formula  symmetry  case  method  remark  result
InGaSSe  -  nanosheet  PBEsol  doubtful  conduction band minimum below the vacuum level 3.97 eV
cubic Ca₂ZrSnO₆  Fm-3m  -  r2SCAN  -  theoretical density 4.764 g/cc; mean NN distance 2.193 Å; a-axis lattice constant 8.135 Å; mean Ca-site bond distance (CN = 12) 2.876 Å